Calculated properties

## orthorhombic KNb2S4 (Imm2), wavelength: 1240, thickness: 10
r2SCAN meta-GGA results
variation of reflectance R with polarisation at 1240 nm: 16 points